DFT results

Calculations on Tl9GaTi3O12 (Pm) with r2SCAN meta-GGA yield a heat of formation of -1.80 eV atom⁻¹. Calculations on ScHfFe4 (P6_3mc) with r2SCAN meta-GGA yield a heat of formation of -0.20 eV atom⁻¹.